DFT results

We ran RPBE on r2SCAN geometries on Cu on Ru's site in amorphous Ru72B28 (mean over sites) (remark: not checked against measurements; a learned potential made the glass; sites were chosen for an easy hop of the host's atom) and found that its barrier to hop into a neighbouring Ru vacancy is 0.36 eV.
When substitutional Zr on the Ru site in amorphous Ru50Ta50 (site-averaged) is calculated with PBEsol on r2SCAN geometries (remark: not checked against measurements; a learned potential made the glass; only 2 sites gave a value; sites were chosen for an easy hop of the host's atom), the barrier to hop into a neighbouring Ru vacancy is 0.12 eV.
When substitutional Mo on the Ru site in amorphous Ru46W28N26 (site-averaged) is calculated with r2SCAN (remark: not checked against measurements; a learned potential made the glass; only 2 sites gave a value; sites were chosen for an easy hop of the host's atom), the barrier to hop into a neighbouring Ru vacancy is 0.88 eV.
We ran RPBE on r2SCAN geometries on substitutional Ir on the Ru site in amorphous Ru37Ta37N26 (site-averaged) (remark: not checked against measurements; a learned potential made the glass; only 2 sites gave a value; sites were chosen for an easy hop of the host's atom) and found that its barrier to hop into a neighbouring Ru vacancy is 1.55 eV.